r²SCAN run on LaRuAl11 intermetallic [C2/m] finished: single-crystal elastic constant C46 = -12.5 GPa
r²SCAN run on V2Fe3Pt4 [C2/m] finished: single-crystal elastic constant C11 = 343 GPa, single-crystal elastic constant C12 = 161 GPa, single-crystal elastic constant C13 = 117 GPa, single-crystal elastic constant C22 = 281 GPa, single-crystal elastic constant C23 = 164 GPa, single-crystal elastic constant C33 = 323 GPa
r²SCAN+rVV10 run on ZnSb2F8 [C2/m] (remark: elastically unstable) finished: single-crystal elastic constant C44 = 15.9 GPa, single-crystal elastic constant C55 = 30.6 GPa, single-crystal elastic constant C66 = 7.3 GPa, single-crystal elastic constant C15 = 0.6 GPa, single-crystal elastic constant C25 = 18.4 GPa, single-crystal elastic constant C35 = 8.6 GPa
r²SCAN run on ScFe6Si6 (scandium iron silicide) [P6/mmm] finished: single-crystal elastic constant C11 = 298 GPa, single-crystal elastic constant C12 = 85.3 GPa, single-crystal elastic constant C13 = 62.0 GPa, single-crystal elastic constant C33 = 427 GPa, single-crystal elastic constant C44 = 97.8 GPa
r²SCAN run on SrTm2O4 (strontium thulium oxide) [Pnma] finished: single-crystal elastic constant C11 = 201 GPa, single-crystal elastic constant C12 = 75.8 GPa, single-crystal elastic constant C13 = 72.7 GPa, single-crystal elastic constant C22 = 304 GPa, single-crystal elastic constant C23 = 93.5 GPa, single-crystal elastic constant C33 = 251 GPa
r²SCAN run on Sc2SiO4(CO3) [P-1] finished: single-crystal elastic constant C45 = 8.2 GPa, single-crystal elastic constant C46 = 12.6 GPa, single-crystal elastic constant C56 = -0.6 GPa
r²SCAN run on ZrRhIrIn intermetallic [I-4m2] finished: single-crystal elastic constant C11 = 277 GPa, single-crystal elastic constant C12 = 146 GPa, single-crystal elastic constant C13 = 159 GPa, single-crystal elastic constant C33 = 291 GPa, single-crystal elastic constant C44 = 100 GPa, single-crystal elastic constant C66 = 122 GPa
r²SCAN run on TaNb2W8 [C2/m] finished: single-crystal elastic constant C46 = 0.7 GPa